Simulation summary

DFT-HSE06 run on cubic Lu3Cu3Sb4 [I-43d, no. 220] finished: theoretical least direct gap = 0.82 eV, theoretical band gap with spin-orbit coupling = 0.59 eV
DFT-r2SCAN run on monoclinic ScTi5N4 [C2/m, no. 12], (310) surface plane finished: surface energy = 1.69 J/m²
DFT-HSE06 run on orthorhombic ordered Ga0.75Al0.25N [Cmcm, no. 63], carriers: holes finished: hole mass in HSE06, in the lightest direction = 0.63 mₑ, hole mass in HSE06, in the heaviest direction = 2.35 mₑ, assured density-of-states mass of the holes in HSE06 = 2.33 mₑ, complexity factor of the holes in HSE06 = 3.4, assured complexity factor of the holes in HSE06 = 3.4, least vertical distance from the holes' band to the next, near its edge, in HSE06 = 0.01 eV
DFT-r2SCAN run on monoclinic Be2GaGeSiN5 [P21, no. 4] finished: volume = 9.3 Å³ per atom